Computed values

| Compound | Symmetry | Functional | Mean atomic volume [A^3/atom] |
|---|---|---|---|
| LaAg16Ga8Al7Se32 | P-4 | HSEsol | 24.5 |